{"formula": "Na5Cl4Br", "sg": "C2/m", "case": "(010) surface, 6.0 Å film", "xc": "DFT-PBEsol", "ionization energy [eV]": 5.93}
{"formula": "In2STe2", "sg": "Imm2", "case": "(100) surface, 8.7 Å film", "xc": "DFT-HSE06", "ionization energy [eV]": 6.08}
{"formula": "BeO(110)", "sg": "No. 216", "case": "8.1 Å thick layer", "xc": "DFT (LDA)", "ionization energy [eV]": 7.50}
{"formula": "Ag2HgBr4(101)", "sg": "No. 121", "case": "16.1 Å thick layer", "xc": "DFT-r2SCAN", "ionization energy [eV]": 6.77}
{"formula": "Tl2ReCl6", "sg": "Fm-3m", "case": "(111) surface, 22.5 Å film", "xc": "HISS", "remark": "not the ground state", "ionization energy [eV]": 7.47}
{"formula": "HgAlSCl(11-20)", "sg": "No. 156", "case": "5.4 Å thick layer", "xc": "DFT-r2SCAN", "ionization energy [eV]": 6.73}
{"formula": "Cs2ThCl6", "sg": "Fm-3m", "case": "(111) surface, 18.5 Å film", "xc": "r²SCAN+rVV10", "ionization energy [eV]": 7.35}
{"formula": "LuTlPo2(11-20)", "sg": "No. 166", "case": "8.8 Å thick layer", "xc": "DFT-r2SCAN", "ionization energy [eV]": 4.71}
{"formula": "ZrF4", "sg": "No. 68", "case": "freestanding sheet, 2-layer-thick film", "xc": "EV93", "ionization energy [eV]": 9.34}
{"formula": "InGaSTe", "case": "freestanding sheet", "xc": "r²SCAN+D4", "remark": "doubtful", "ionization energy [eV]": 6.27}
{"formula": "AlPSiS", "case": "neutral Si vacancy in a sheet, 48-atom cell", "xc": "WC", "remark": "doubtful", "ionization energy [eV]": 5.51}
{"formula": "BaAu2GeTe4", "sg": "I222", "case": "(010) surface, 4.0 Å film", "xc": "PBEsol+D3(BJ)", "ionization energy [eV]": 5.13}